- α-quartz SiO2 (P3221), F_i, in the lowest-energy configuration along its migration path: HSE06 (remark: a rival form or path lies close; not checked against measurements) lowest principal value of the elastic dipole (positive if it expands the crystal) (charge -1, Fermi level at the valence band top) 0.8 eV, middle principal value of the elastic dipole (positive if it expands the crystal) (charge -1, Fermi level at the valence band top) 5.8 eV, highest principal value of the elastic dipole (positive if it expands the crystal) (charge -1, Fermi level at the valence band top) 11.0 eV
- β-Ga2O3 (C2/m), N_O–C_O center, charge-state-specific ground-state geometry: DD-r²SCAN (remark: not checked against measurements) lowest principal value of the elastic dipole (positive if it expands the crystal) (charge +3, Fermi level at the valence band top) 3.2 eV, middle principal value of the elastic dipole (positive if it expands the crystal) (charge +3, Fermi level at the valence band top) 14.3 eV, highest principal value of the elastic dipole (positive if it expands the crystal) (charge +3, Fermi level at the valence band top) 22.2 eV
- θ-CuAl2, Ge_Cu: PBEsol (remark: not checked against measurements) lowest principal value of the elastic dipole (positive if it expands the crystal) 4.2 eV, middle principal value of the elastic dipole (positive if it expands the crystal) 4.2 eV, highest principal value of the elastic dipole (positive if it expands the crystal) 8.1 eV
- alpha-Al2O3 (R-3c), F_O–F_O center, charge-state-specific ground-state geometry: DD-r²SCAN (remark: not checked against measurements) lowest principal value of the elastic dipole (positive if it expands the crystal) (charge 0) 9.3 eV, middle principal value of the elastic dipole (positive if it expands the crystal) (charge 0) 17.0 eV, highest principal value of the elastic dipole (positive if it expands the crystal) (charge 0) 26.0 eV
- AlN, v_N–Mg_Al center, charge-state-specific ground-state geometry: DD-r²SCAN (remark: not checked against measurements) lowest principal value of the elastic dipole (positive if it expands the crystal) (charge 0) 2.3 eV, middle principal value of the elastic dipole (positive if it expands the crystal) (charge 0) 4.1 eV, highest principal value of the elastic dipole (positive if it expands the crystal) (charge 0) 4.9 eV
- 4H-SiC (P63mc), vacancy of C next to a vacancy of C, in its lowest form at each charge: DD-r²SCAN (remark: not checked against measurements) lowest principal value of the elastic dipole (positive if it expands the crystal) (charge +2, Fermi level at the valence band top) -16.9 eV, middle principal value of the elastic dipole (positive if it expands the crystal) (charge +2, Fermi level at the valence band top) -5.7 eV, highest principal value of the elastic dipole (positive if it expands the crystal) (charge +2, Fermi level at the valence band top) 14.5 eV
- monoclinic ZrO2, C_O, charge-state-specific ground-state geometry: DD-r²SCAN (remark: not checked against measurements) lowest principal value of the elastic dipole (positive if it expands the crystal) (charge -2, Fermi level at the valence band top) 6.7 eV, middle principal value of the elastic dipole (positive if it expands the crystal) (charge -2, Fermi level at the valence band top) 7.7 eV, highest principal value of the elastic dipole (positive if it expands the crystal) (charge -2, Fermi level at the valence band top) 17.1 eV
- sinoite (Si2N2O), v_O, charge-state-specific ground-state geometry: DD-r²SCAN (remark: not checked against measurements) lowest principal value of the elastic dipole (positive if it expands the crystal) (charge 0) -19.1 eV, middle principal value of the elastic dipole (positive if it expands the crystal) (charge 0) -6.0 eV, highest principal value of the elastic dipole (positive if it expands the crystal) (charge 0) -3.4 eV